compound  system  functional  remark  result
amorphous InZnO_x (In/Zn = 1/3)  In atom (bonded to 5 O; 2.92 Å from the defect) at interstitial H (charge -1; as a hydroxyl; nearest metals Zn at 2.4 Å, Zn at 2.4 Å, Zn at 2.7 Å, Zn at 2.8 Å and Zn at 2.9 Å)  r²SCAN  not checked against measurements; a learned potential made the glass; it may ionize in a larger cell; metals trap two of the electrons, and in HSE06 such forms are almost never as stable as charge +1; includes a lasting rearrangement of the glass; without the cell's charged background, about 0.2 eV higher per unit of positive charge; with the core hole its sign may differ  ΔEB(In 1s, initial state) with respect to the pristine-film In average 0.10 eV; initial-state In 1s core-level binding energy shift relative to the same atom in the defect-free structure -0.01 eV
polar orthorhombic (Pca21) Hf0.75Zr0.25O2 with Ti on 6.25% of the cation sites  stress-free, one quasi-random Hf23Zr7Ti2O64 cell  r²SCAN  not checked against measurements  cell parameter a 5.252 angstrom; cell length b 5.020 angstrom; lattice constant c 5.055 angstrom